We ran PBEsol on monoclinic Ni4PdFe (110) [C2/m] (6.4 Å slab) and found that its mean distance to the nearest neighbour is 2.386 Å, its distance between the film's outermost nuclei is 5.070 Å and its shortest distance between two atoms is 2.368 Å.
We ran r2SCAN on tetragonal Co4VTi3 (110) [P4/mmm] (6.2 Å slab) (remark: doubtful) and found that its mean distance to the nearest neighbour is 2.472 Å, its distance between the film's outermost nuclei is 4.359 Å and its shortest distance between two atoms is 2.365 Å.